First-principles data

HSE06 predicts that NbO4V [Cmm2, orthorhombic] has a largest local magnetic moment (spin contribution) of 1.633 μ_B.

Measurements on BiFeO3 (R3c) find an ordered moment of 3.8 μB (for Fe, approximate). PBEsol predicts that rhombohedral bismuth ferrite has a largest local magnetic moment (spin contribution) of 3.521 μ_B.

PBEsol gives NiCN2 (nickel carbodiimide) [R-3m, rhombohedral] a largest local magnetic moment (spin contribution) of 1.161 μ_B.

M06-SX gives FePtNi2N [P4/mmm] (remark: not the ground state) a largest local magnetic moment (spin contribution) of 3.621 μ_B.

MN15-L predicts that Cu3Ni [Pm-3m, cubic] (on the lattice of NiPt3) has a largest local magnetic moment (spin contribution) of 0.139 μ_B.

r²SCAN predicts that CoCrPt2 [P4/mmm, tetragonal] has a largest local magnetic moment (spin contribution) of 3.158 μ_B.

PBEsol gives PuCl3 (plutonium trichloride) [P63/m, hexagonal] (+3% biaxial strain in the (0001) plane) a largest local magnetic moment (spin contribution) of 4.734 μ_B, a ΔE vs. the undeformed cell of 6.382 meV per atom and a ⟨σ∥⟩ (tension positive) of 1.279 GPa.

vdW-DF2 predicts that Fe2INaO6 [R3, rhombohedral] has a largest local magnetic moment (spin contribution) of 3.656 μ_B.